{"formula": "Cu1 La2 Os1 Si6", "sg": "Amm2, No. 38", "xc": "LDA", "density of states within about 0.4 eV of the Fermi level [states/eV per atom]": 0.341}
{"formula": "Ba3 Ca1", "sg": "P4/mmm, No. 123", "xc": "GGA-PBEsol", "resistivity at 300 K [μΩ cm]": 84.9}